First-principles data

With hybrid DFT (HSE06), we obtain for the (11-20) surface of HfTi2SiC4 in P3m1 (5.0 Å film) a theoretical smallest direct gap of 1.214 eV.